DFT results

Q: What does r²SCAN+rVV10 give for a neutral As atom on N's site in H-covered AlN(0001)-2×2 with N adatoms (in-plane supercell area of 1.00 nm²) (remark: this method missed its lab check; includes a rearrangement of the surface)?
A: The segregation energy from the sixth atomic layer to an adatom's place (negative if favourable) is -4.47 eV, the segregation energy from the sixth atomic layer to the second atomic layer (negative if favourable) is -4.87 eV and the segregation energy from the sixth atomic layer to the fourth atomic layer (negative if favourable) is -0.42 eV.